monoclinic HfPdGe (P2$_{1}$/m), crystal structure from r2SCAN, cell edges b, a, c in order of increasing length by PBEsol + Boltzmann transport with a constant relaxation time (remark: the same calculation in r2SCAN missed its lab check on Hall coefficients for a constant mean free path; so anisotropic that a polycrystal's value can lie far from the mean) -> ordinary Hall coefficient R$_{0}$ in the weak-field limit at 295 K, averaged over directions (negative for electron-like carriers) 9.65 ×10⁻¹⁰ m³/C
RbAgF3 (I4/mcm), r2SCAN structure by LAK + Boltzmann transport with a constant relaxation time (remark: the same calculation in r2SCAN missed its lab check on Hall coefficients for a constant mean free path; the mean Hall coefficient's sign depends on the scattering that is assumed) -> ordinary low-field Hall coefficient R$_{H}$ for B ∥ a at 295 K (negative for electrons) 1.64 ×10⁻¹⁰ m³/C, ordinary weak-field Hall coefficient at 295 K with the field along the c axis (negative for electron-like carriers) 8.16 ×10⁻¹⁰ m³/C, ordinary Hall coefficient R$_{0}$ in the weak-field limit at 295 K, averaged over directions (negative for electron-like carriers) 3.81 ×10⁻¹⁰ m³/C